Co2 Fe4 Mn1 Ni1 (space group I4/mmm) by DFT-PBEsol -> elastic constant C44 130.5 GPa, Poisson's ratio (Hill average) 0.319, longitudinal speed of sound in a polycrystal 6.004 km/s, transverse speed of sound in a polycrystal 3.095 km/s, elastic Debye temperature 463.5 K
As1 Ga3 In1 Sb3 (space group P3m1), cell parameters taken from InGa3PSb3 by DFT-PBEsol -> density of states within about 0.2 eV of the Fermi level 0.071 states/eV per atom
Cu2ZnSnS4 (space group Pmn21) by DFT-r2SCAN -> hole mass (harmonic mean over directions) 0.350 m_e
Cd2 Pb1 Se4 Sn1 (space group Pmmm) by LDA (VWN) -> density of states within about 0.2 eV of the Fermi level 0.174 states/eV per atom
Cs2NaSbO4 (space group I-4) by HSE06+BSE -> binding energy of the lowest direct exciton 1.425 eV, energy of the lowest bright exciton 3.721 eV, refractive index at 589 nm with excitons 1.842
Fe3CoAl4 (space group P4/mmm), at 8 GPa by DFT (LDA) -> magnetic moment 0.2 μB per atom
C8H8I4 (space group P2_1/c), uniaxial strain ε = +1% along [010] by DFT-r2SCAN -> calculated smallest direct gap 2.723 eV
TaMnRu6 (space group P4/mmm) by MACE-MPA-0 (machine-learned potential) -> elastic constant C44 155.3 GPa, Poisson's ratio (Hill average) 0.301, longitudinal speed of sound in a polycrystal 5.894 km/s, transverse speed of sound in a polycrystal 3.144 km/s, elastic Debye temperature 429.5 K